Relaxed structures from a DFT study of these cases:
- the reaction Ti(dmae)* + Hdmae(g) → Ti(dmae)2* + H* (on O) (dmae = 2-dimethylaminoethoxide) at a top Ti atom (originally bonded to 5 O) on bare anatase TiO2(101)
- a top Ti atom (originally bonded to 5 O) carrying 1 dmae (the surface has 1 H on its O atoms; dmae = 2-dimethylaminoethoxide) on bare anatase TiO2(101)
- a top Ti atom (originally bonded to 5 O) carrying 2 dmae (the surface has 2 H on its O atoms; dmae = 2-dimethylaminoethoxide) on bare anatase TiO2(101)

They can include metastable forms and reference structures, such as a clean host or a free molecule. Learned potentials proposed many of the starting structures, and made any amorphous part.

A slab (C8H22N2O130Ti64), relaxed in r2SCAN+rVV10 with the first 48 atoms held:
226
Lattice="12.7285 0 0 -3.7716 12.1569 0 0 0 32.5" pbc="T T F"
O 11.499 0.903 6
O 6.255 2.423 6
O 1.01 3.942 6
O 8.494 5.462 6
O 3.249 6.982 6
O -1.995 8.501 6
O 5.488 10.021 6
O 0.244 11.54 6
O 8.688 0.63 6.66
O 3.443 2.15 6.66
O 10.927 3.67 6.66
O 5.682 5.189 6.66
O 0.438 6.709 6.66
O 7.922 8.229 6.66
O 2.677 9.748 6.66
O -2.568 11.268 6.66
Ti 2.732 0.33 6.878
Ti 10.216 1.849 6.878
Ti 4.971 3.369 6.878
Ti -0.273 4.889 6.878
Ti 7.211 6.408 6.878
Ti 1.966 7.928 6.878
Ti 9.45 9.448 6.878
Ti 4.205 10.967 6.878
Ti 12.449 0.203 7.408
O 1.151 1.494 7.402
Ti 7.205 1.722 7.408
O 8.635 3.014 7.402
Ti 1.96 3.242 7.408
O 3.39 4.533 7.402
Ti 9.444 4.762 7.408
O -1.854 6.053 7.402
Ti 4.199 6.281 7.408
O 5.63 7.573 7.402
Ti -1.045 7.801 7.408
O 0.385 9.092 7.402
Ti 6.439 9.32 7.408
O 7.869 10.612 7.402
Ti 1.194 10.84 7.408
O 2.624 12.132 7.402
O 10.98 1.286 8.378
O 5.735 2.806 8.378
O 0.491 4.326 8.378
O 7.974 5.845 8.378
O 2.73 7.365 8.378
O -2.515 8.884 8.378
O 4.969 10.404 8.378
O -0.276 11.924 8.378
O 7.545 1.472 9.447
O 9.786 4.511 9.444
O 2.307 2.985 9.463
O 4.537 6.029 9.451
O -0.7 7.548 9.458
O 6.783 9.074 9.45
O 1.538 10.582 9.467
O -3.702 12.108 9.456
Ti 11.399 0.981 10.316
Ti 6.133 2.512 10.317
Ti 0.906 4.015 10.305
Ti 8.379 5.554 10.318
Ti 3.123 7.067 10.318
Ti -2.1 8.584 10.316
Ti 5.37 10.109 10.319
Ti 0.141 11.613 10.301
O 4.698 1.222 10.385
O -0.544 2.745 10.376
O 6.932 4.269 10.38
O 1.692 5.779 10.384
O 9.175 7.31 10.38
O 3.925 8.825 10.38
O -1.305 10.342 10.387
O 6.172 11.863 10.38
O 2.377 0.591 10.94
O 9.857 2.114 10.925
O 4.612 3.631 10.938
O -0.632 5.151 10.93
O 6.852 6.676 10.929
O 1.606 8.188 10.943
O 9.094 9.716 10.932
O 3.846 11.23 10.934
Ti 8.437 0.824 10.981
Ti 3.197 2.32 11.035
Ti 10.67 3.86 10.982
Ti 5.425 5.383 10.986
Ti 0.18 6.884 11.016
Ti 7.666 8.427 10.989
Ti 2.44 9.922 11.043
Ti -2.816 11.456 11.019
O 12.243 0.363 11.845
O 6.983 1.877 11.841
O 9.236 4.925 11.833
O 3.979 6.454 11.847
O -1.256 7.96 11.85
O 6.204 9.467 11.845
O 1.741 3.393 11.85
O 0.984 11.009 11.856
O 8.75 0.569 12.941
O 10.997 3.619 12.948
O 5.736 5.146 12.943
O 3.516 2.094 13.003
O 0.518 6.654 12.977
O 7.991 8.199 12.951
O 2.75 9.688 13.004
O -2.484 11.216 12.981
Ti 12.587 0.107 13.805
Ti 7.31 1.648 13.786
Ti 2.075 3.143 13.762
O 8.126 3.392 13.844
Ti 9.568 4.691 13.796
Ti 4.278 6.2 13.794
Ti -0.915 7.719 13.795
Ti 6.542 9.245 13.805
Ti 1.305 10.748 13.75
O 7.354 10.987 13.844
O 5.884 0.349 13.907
O 0.652 1.861 13.88
O 2.868 4.906 13.862
O 10.375 6.434 13.866
O 5.111 7.944 13.916
O -0.119 9.471 13.882
O 11.052 1.238 14.402
O 5.817 2.752 14.444
O 0.551 4.267 14.419
Ti 6.615 4.512 14.443
O 8.043 5.809 14.358
O -2.435 8.831 14.441
Ti -0.889 2.991 14.48
Ti 1.357 5.996 14.55
O 2.801 7.299 14.489
Ti 8.849 7.561 14.467
O 5.041 10.348 14.464
O -0.204 11.873 14.467
Ti 5.854 12.113 14.456
Ti 4.401 1.433 14.612
Ti 3.642 9.033 14.637
Ti -1.634 10.583 14.567
O 8.209 1.009 15.319
O 10.431 4.043 15.334
O 5.153 5.52 15.33
O -0.059 7.077 15.349
O 7.424 8.607 15.338
O 2.917 2.552 15.374
O 2.143 10.133 15.356
O -3.091 11.618 15.354
O -0.51 2.71 16.435
O 7.028 4.341 16.368
O 9.17 7.249 16.408
O 6.247 11.87 16.407
O 4.696 1.252 16.532
O 1.693 5.684 16.49
O -1.28 10.316 16.495
O 3.903 8.842 16.568
Ti 3.212 2.305 17.243
Ti 2.416 9.892 17.209
Ti 8.528 0.822 17.302
O 1.784 0.995 17.332
Ti 5.442 5.341 17.3
Ti 0.241 6.833 17.332
O 9.353 2.542 17.358
Ti 10.777 3.814 17.394
O -1.195 5.561 17.359
O 6.241 7.118 17.388
Ti 7.71 8.393 17.364
O 1.03 8.589 17.379
O 8.528 10.123 17.375
Ti -2.738 11.38 17.386
O 3.293 11.662 17.369
O 4.055 4 17.451
Ti 0.245 2.13 17.935
Ti 7.75 3.737 17.861
Ti 9.949 6.726 17.906
Ti 6.959 11.307 17.931
O 7.054 1.94 17.963
O 3.957 6.394 18.024
Ti 5.654 0.561 18.145
Ti 2.47 5.184 18.098
O -1.258 7.923 18.113
Ti -0.499 9.74 18.092
O 1.007 10.971 18.096
O 12.263 0.334 18.203
O 1.774 3.332 18.22
O 9.283 4.904 18.183
O 6.255 9.502 18.154
Ti 4.818 8.173 18.282
O 6.424 4.627 18.736
O 9.413 0.103 18.771
O 11.71 3.128 18.818
O 1.121 6.192 18.82
O 8.665 7.686 18.781
O -1.865 10.721 18.846
O 4.017 1.46 18.854
O 3.239 9.254 18.917
H 4.152 1.772 19.75
O 6.109 0.547 19.971
O 5.122 7.663 19.981
H 7.045 0.7 20.14
H 1.463 7.819 20.077
H 4.722 3.784 20.216
C 2.738 9.541 20.223
N 0.135 9.4 20.34
H 2.604 10.62 20.313
H 5.62 5.736 20.436
N 3.014 4.999 20.546
H -0.737 7.485 20.502
H 3.193 2.94 20.617
C 1.465 8.781 20.59
H 1.16 3.998 20.672
H -1.868 8.843 20.691
H 0.73 11.405 20.673
C 3.821 3.804 20.829
C 5.058 6.572 20.861
C -0.867 8.48 20.922
H 3.518 9.236 20.925
H -0.984 11.059 20.964
H 1.108 5.702 21.116
H 2.977 7.017 21.081
C 0.029 10.678 21.071
C 1.698 4.792 21.187
C 3.631 6.165 21.234
H 1.516 8.589 21.675
H 5.567 6.876 21.782
H 4.099 3.767 21.892
H -0.738 8.432 22.011
H 0.249 10.511 22.134
H 1.831 4.523 22.244
H 3.615 5.934 22.311
